| Compound | Case | Functional | Remark | Result |
|---|---|---|---|---|
| bare amorphous InGaZnO4 | N atom (in C8H24N4Ta; bonded to 2 C and Ta; N-C 1.45 to 1.46 Å, N-Ta 2.00 Å; one of 2 alike) of the adsorbed product of the step Ta(NMe2)5 → Ta(NMe2)4* + NMe2*, coverage 0.86 per nm² | r2SCAN on r2SCAN+rVV10 geometries | one small patch, and a learned potential made the glass; the product may have lower forms | ground-state QTAIM charge of N -1.24 e; N Bader charge (core-hole state, incl. hole charge) -1.17 e; gain in QTAIM electron population of the adsorbate due to the core hole (exaggerates the charge transfer) 0.18; max–min spread in initial-state N 1s chemical shifts among like atoms 0.22 eV |
| α-cristobalite SiO2(101) terminated by 4.9 non-geminal single silanol groups per nm² | reaction O-MoCl4* + BH3 → O-MoHCl3* + BH2Cl (ligand swap with a co-reactant; following O-H* + MoCl5 → O-MoCl4* + HCl; the grafted Mo is bonded to one O of the surface), surface supercell of 1.63 nm² | HSE06-D3(BJ)//r2SCAN+rVV10 with a CCSD(T) cluster correction | not checked against measurements | E_a from the adsorbed state 0.52 eV; ΔE_TS with reactants at infinite separation as reference -0.41 eV; barrier for the back reaction of the adsorbed products 0.48 eV; max(E_j − E_i) over all states i and later states j of the reaction path, including the desorbed state 0.74 eV |